scheelite-type hafnium germanate | SevenNet-0 (machine-learned potential) | ΔEf: -2.64 eV atom⁻¹
Al2B2As3Sb (Cm), (010)-oriented surface, d_slab = 9.3 Å | DFT-HSE06 | calculated smallest direct gap: 1.312 eV